K3La2TbSe6 (C2/m)
functional: r2SCAN+rVV10
V/N: 30.8 Å3/atom

Li2InI3 (C2/m)
functional: r2SCAN+rVV10
mean Bader atomic volume of lithium: 4.1 Å^3
mean Bader atomic volume of indium: 33.3 Å^3
mean Bader atomic volume of iodine: 55.2 Å^3

Tm4Mn4Sn7 (I4/mmm), 119Sn Mössbauer effect
functional: r2SCAN
⟨δ⟩ relative to CaSnO3 or SnO2: 1.88 mm/s

Zr5NbRu6 (Immm)
functional: r2SCAN
CIELAB lightness L*: 77
a* value: 1
b*: 0.00
C* value in CIELAB color space: 1

LaCoTeO6 (P312)
functional: GW (G0W0@r2SCAN)
computed E_g^dir: 3.53 eV
Z_VBM: 0.70
Z factor at the conduction band edge: 0.71
computed band gap including spin-orbit coupling: 3.50 eV
computed spin-orbit-corrected direct band-gap energy: 3.50 eV

CaPb2WO6 (P21/c)
functional: r2SCAN
EFG V_zz (W): -2.37 ×10²¹ V/m²
W-site field-gradient asymmetry parameter: 0.85

La5In (Cmmm)
functional: r2SCAN
mean Bader atomic volume of lanthanum: 32.9 Å^3
mean Bader atomic volume of indium: 40.2 Å^3

BaFeZnGa2 (P4/mmm)
functional: r2SCAN
450 nm reflectance: 53 %
550 nm reflectance: 49 %
633 nm reflectance: 53 %
650 nm reflectance: 53 %